| formula | symmetry | system | method | specific surface energy [J/m^2] |
|---|---|---|---|---|
| hexagonal RuMn3Ta2 | P63/mmc, hexagonal | (11-22) surface | r2SCAN | 2.60 |
| Heusler SnMnPd2 | - | (110) surface | r2SCAN | 1.11 |
| monoclinic Ag2Ba2Te3 | C2/m, monoclinic | (001) surface | r2SCAN | 0.37 |
| orthorhombic AuSc3N | Imma, orthorhombic | (101) surface | r2SCAN | 1.54 |